Carbon on the oxygen site in β-gallium oxide in C2/m (on the O site with 3 Ga neighbours at a mean 1.91 Å, net spin 1 μB at charge +3 and 0 μB at charge +2, in a metastable form at charge +2) was studied in HSE06 + one-dimensional multiphonon theory (remark: it has rearranged away from the named sites; one charge is never the lowest (negative U); from an extrapolated curve; near or past the s-wave limit, so it only shows fast capture; such values missed their lab check badly, and real capture can be far faster), where its σn(T = 300 K) for direct multiphonon capture of an electron at a defect of charge +3 equals 1e-12 cm², its σn(T = 150 K) for direct multiphonon capture of an electron at a defect of charge +3 equals 2.3e-12 cm², its σn(T = 450 K) for direct multiphonon capture of an electron at a defect of charge +3 equals 5.9e-13 cm², its electron capture coefficient Cn at 300 K by direct multiphonon capture, initial charge state +3 equals 2.3e-05 cm³/s and its Eσ for electron capture near 300 K, initial charge state q = +3 equals -0.03 eV.
Magnesium on the silicon site in beta-silicon nitride (net spin 1 μB at charge -1 and 0 μB at charge -2) was studied in DD-r²SCAN + one-dimensional multiphonon theory with HSE06 coupling (remark: from an extrapolated curve; near or past the s-wave limit, so it only shows fast capture; such values missed their lab check badly, and real capture can be far faster), where its direct nonradiative multiphonon hole capture cross section at T = 300 K, initial charge state -2 equals 1.3e-15 cm².
Interstitial Ga in InGaZnO4 in P2/m (with its cations ordered, net spin 1 μB at charge +2 and 0 μB at charge +1, in a metastable form at charge +2) was studied in DD-r²SCAN + one-dimensional multiphonon theory with HSE06 coupling (remark: one charge is never the lowest (negative U); the same atoms are lower as another defect; from an extrapolated curve; near or past the s-wave limit, so it only shows fast capture; such values missed their lab check badly, and real capture can be far faster), where its σn(T = 300 K) for direct multiphonon capture of an electron at a defect of charge +2 equals 6e-12 cm².
Bismuth on the indium site in cubic indium oxide (on the In site with 6 O neighbours at a mean 2.19 Å, net spin 0 μB at charge +2 and 1 μB at charge +1, in a metastable form at charge +2) was studied in r²SCAN + one-dimensional multiphonon theory with HSE06 coupling (remark: from an extrapolated curve; near or past the s-wave limit, so it only shows fast capture; such values missed their lab check badly, and real capture can be far faster), where its σn(T = 300 K) for direct multiphonon capture of an electron at a defect of charge +2 equals 5.7e-12 cm².